First-principles data

| compound | space group | theory | remark | result |
|---|---|---|---|---|
| CoOs3Al4 | Im-3m | PBEsol | - | density of electronic states g(E) within roughly 0.4 eV on either side of the Fermi level 0.681 states/eV per atom; G_Hill 117.1 GPa; isotropic Young's modulus in the Voigt–Reuss–Hill (VRH) scheme 301.7 GPa; highest zone-center phonon frequency of the computed cell 389.1 cm^-1; mixing enthalpy with respect to Pm-3m OsAl and Pm-3m CoAl 23.79 meV atom⁻¹; VRH Poisson's ratio 0.288 |
| bcc gold | - | PBE | - | density of electronic states g(E) within roughly 0.4 eV on either side of the Fermi level 0.285 states/eV per atom |
| CaCrSe4 | I41/amd | RPBE | - | density of electronic states g(E) within roughly 0.4 eV on either side of the Fermi level 0.364 states/eV per atom |
| rhombohedral Bi | R-3m | PBE | doubtful | density of electronic states g(E) within roughly 0.4 eV on either side of the Fermi level 0.185 states/eV per atom |